Calculations on N on O's site near the interface of amorphous Al2O3 on amorphous InGaZnO4 (0.6 Å into the amorphous InGaZnO4 from interface 2, at a site bonded to 1 Al + 1 Ga + 1 In, Fermi level at the VBM of amorphous InGaZnO4, against N2 molecules and O2 molecules) with HISS (remark: one site in one model; not converged with the cell's size; not checked against measurements) yield a formation energy (charge +1) of 2.37 eV.
Calculations on the etch step PF3(g) → F (on 1 Si) + PF2 (on 1 N and 1 Si) (PF3 breaking its P-F bond) on clean (0001)-oriented β-Si3N4 surface (lateral cell size: 1.50 nm²) with r2SCAN+rVV10 (remark: the surface is metastable, as it has a lower form) yield a zero-point correction to the reaction energy (from the separated reactants to the product) of 0.10 eV.
Calculations on Cd on Zn's site at the Te core of the 30° Shockley partial in ZnTe (F-43m) (Burgers vector 1/6⟨112⟩, line along ⟨110⟩, glide plane (111), lowest core structure found, one defect per 17.3 Å of line) with dielectric-dependent r2SCAN hybrid on r2SCAN geometries (remark: the same calculation in r2SCAN missed its lab check in Si) yield a binding energy to the dislocation (positive if they attract, charge 0) of 0.19 eV.
Calculations on the reaction Al(CH3)2F* → Al(CH3)2* + F* on Al/Ru-terminated RuAl(110) with optB88-vdW//rev-vdW-DF2 (remark: the same calculation in rev-vdW-DF2 missed its lab check) yield an activation barrier from the adsorbed reactant of 0.73 eV and an energy of the transition state relative to the gas-phase reactant of -1.04 eV.